First-principles data

r2SCAN shifted to the HSE06 gap predicts that ordered Ba0.5Sr0.5F2 (P4/mmm) has a n_∞ of 1.48, an ε_∞ of 2.20, an index of refraction at 589 nm of 1.49, a static electronic birefringence of 0.002, a Δn at 589 nm of 0.002 and an Abbe number V_d of 97.